Simulation summary

monolayer of NbOI₂-structured TaOFCl with its F above and its Cl below, structure relaxed starting from a polar configuration; HSE06 on r2SCAN+rVV10 geometries (remark: not checked against measurements; it has no polar well); electric potential of the vacuum above relative to the vacuum below -1.183 V